PET-OMAD-S+D3(BJ) (machine-learned potential) predicts that a neutral Ga vacancy (site 1 of 2) in Ga2AlSb3 [P3m1] (24-atom cell, from the pure elements) has a formation energy E_f of 2.1 eV.